Calculated properties

ScMnFe (001) surface (Imma, orthorhombic), terminated by a half layer of Mn, with Sc beneath | r2SCAN | surface energy 2.07 J/m^2
Sr2YNbO6 (P21/c) | r2SCAN | nearest-neighbour bond length d(Nb–O) 2.00 Å | nearest-neighbour bond length d(Y–O) 2.24 Å | nearest-neighbour bond length d(Sr–O) 2.51 Å